DFT results

optB86b-vdW gives a bilayer of GaSe-type GaInS2 (S-In-Ga-S from the bottom) on PtSe2 sliding from AbC AccA to AbC BaaB stacking (sites lettered from the bottom, anions in capitals, strained to a common lattice) (remark: not checked against measurements) an in-plane lattice parameter a of 3.717 Å, a change in the electrostatic potential offset (upper vacuum plateau minus lower) of -76.1 mV and a reversible 2D polarisation P⊥ (half the absolute change in perpendicular dipole moment per unit area) of 0.337 pC/m.
LDA gives a bilayer of GaSe-type Ga2SSe (Se-Ga-Ga-S from the bottom) on GaSe-type Ga2SSe (S-Ga-Ga-Se from the bottom) sliding from AbbA BccB to AbbA CaaC stacking (sites lettered from the bottom, anions in capitals) (remark: not checked against measurements) an in-plane lattice parameter a constrained to the monolayer value of 3.620 Å, a change in the electrostatic potential offset (upper vacuum plateau minus lower) of 57.4 mV, a reversible 2D polarisation P⊥ (half the absolute change in perpendicular dipole moment per unit area) of 0.254 pC/m, an activation energy for interlayer sliding of 12.63 meV per unit cell, a sliding energy barrier per unit area of 1.113 meV/Å² and a τ_max for interlayer sliding of 270 MPa.